According to LDA, a two-dimensional crystal of TaPtSe2Te2 in Pm (1 layer) (remark: doubtful: it includes the strain energy of another functional's geometry) has an energy of formation of -0.35 eV/atom.

According to PET-OMAD-S (machine-learned potential), Y6Cu6InGe2 in C2/m has an energy of formation of -0.45 eV/atom.

At the TM level, HfTiCu3 in P4/nmm (remark: doubtful: it includes the strain energy of another functional's geometry) shows an energy of formation of -0.12 eV/atom.

According to PET-OMAD-S (machine-learned potential), La4Ag3AuSi4 in Imm2 has an energy of formation of -0.67 eV/atom.

At the r2SCAN+rVV10 level, NbPt6Ni2 in C2/m shows an energy of formation of -0.35 eV/atom.

At the HSE06 level, Au8In in I4/mmm shows an energy of formation of -0.07 eV/atom.

According to rev-vdW-DF2, Rb4GaI5 in I4 (remark: doubtful: it includes the strain energy of another functional's geometry) has an energy of formation of -1.51 eV/atom.

According to AM05, Ta3Ru3GeSi2 in P-62m (remark: doubtful: it includes the strain energy of another functional's geometry) has an energy of formation of -0.58 eV/atom.

According to r2SCAN, LiBaGaP2 in C2/m has an energy of formation of -0.94 eV/atom.

At the PET-OMAD-S (machine-learned potential) level, Mg3Y2Au4 in P-3m1 shows an energy of formation of -0.66 eV/atom.

According to PET-MAD-S 1.6 (machine-learned potential), luberoite (Pt5Se4) has an energy of formation of -0.37 eV/atom. In experiments on it, the formation enthalpy is -241.67 kJ/mol.

According to PBEsol, PtNi5 in P4/mmm has an energy of formation of 0.01 eV/atom.

According to HSE06, Pd2P in Cmc21 has an energy of formation of -0.58 eV/atom.

At the PET-MAD-S 1.6 (machine-learned potential) level, Mg6Pd2AlGa in Pmm2 shows an energy of formation of -0.37 eV/atom.

At the PET-MAD-S 1.6 (machine-learned potential) level, Y4AgAl3 in P4/mmm shows an energy of formation of -0.43 eV/atom.

At the r2SCAN level, GaAl7P4As4 in Cm shows an energy of formation of -0.66 eV/atom.

According to HSE06, Mo3Al2C in P4132 has an energy of formation of -0.19 eV/atom.

At the r2SCAN level, La2NiGa6 in Fm-3m shows an energy of formation of -0.61 eV/atom.

At the PBEsol level, Pt6Pd2Cu in P-6m2 shows an energy of formation of 0.01 eV/atom.

At the LDA level, a sheet of Ge2Bi2S5 in P-3m1 (1 layer) (remark: doubtful: it includes the strain energy of another functional's geometry) shows an energy of formation of -0.36 eV/atom.

At the HSE06+D3(BJ) level, a two-dimensional crystal of Ti2Sn3SSe9 in Cm (1 layer) (remark: doubtful: it includes the strain energy of another functional's geometry) shows an energy of formation of -0.55 eV/atom.

According to LDA, VPt2SSe5 in Cm (remark: doubtful: it includes the strain energy of another functional's geometry) has an energy of formation of -0.47 eV/atom.

At the HSE06 level, Y6SbP2S3 in C2/m shows an energy of formation of -1.97 eV/atom.

At the PBEsol level, KLa2MnO5 in Immm shows an energy of formation of -2.64 eV/atom.

At the HSE06 level, CdZn3SeS2Te in Imm2 shows an energy of formation of -0.75 eV/atom.

At the PBEsol level, AgCuAl in P21/m shows an energy of formation of -0.12 eV/atom.

At the PET-MAD-S 1.6 (machine-learned potential) level, Rb4BeP2 in R-3m shows an energy of formation of -0.48 eV/atom.

At the MACE-MPA-0+D3(BJ) (machine-learned potential) level, Ga3Al2AsP3Sb in C2 shows an energy of formation of -0.35 eV/atom.

According to LDA, Mg2Fe3P in R-3m (remark: not the ground state) has an energy of formation of -0.30 eV/atom.

According to LDA, K2Na2Zn3CdBi2Sb2 in Cm (remark: doubtful: it includes the strain energy of another functional's geometry) has an energy of formation of -0.22 eV/atom.

According to SevenNet-0 (machine-learned potential), Ru4IrRhCo8 in Pm has an energy of formation of 0.11 eV/atom.

According to BEEF-vdW, Sr2LaFe3O9 in P-3m1 has an energy of formation of -2.20 eV/atom.